Calculated properties

YAg2SnS4 (I-4m2) was studied in DFT (r2SCAN), where its luminous transmittance of a 10 nm thick film equals 65 %, its spectral extent of optical hyperbolicity equals 0.71 eV and its mean imaginary part of the interband dielectric function from 800 to 2500 nm equals 2.3.
Within r²SCAN+rVV10, La5S7 (C2/m) is found to have a luminous transmittance of a 10 nm thick film of 86 %, a spectral extent of optical hyperbolicity of 0.32 eV and a mean imaginary part of the interband dielectric function from 800 to 2500 nm of 3.0.
C20H20AsF6O4S8 (P-1) was studied in r²SCAN+rVV10, where its luminous transmittance of a 10 nm thick film equals 95 %, its spectral extent of optical hyperbolicity equals 0.40 eV and its mean imaginary part of the interband dielectric function from 800 to 2500 nm equals 0.80.
IrLaOP (P4/nmm) was studied in DFT (r2SCAN), where its luminous transmittance of a 10 nm thick film equals 48 %, its spectral extent of optical hyperbolicity equals 0.53 eV and its mean imaginary part of the interband dielectric function from 800 to 2500 nm equals 4.3.